First-principles data

Within r2SCAN shifted to the HSE06 gap, Cu2GeSe2S (space group Cmc21) is found to have an index of refraction for a-polarized light (589 nm) of 3.19, a refractive index along the b axis at 589 nm of 3.04 and an index of refraction for c-polarized light (589 nm) of 2.79.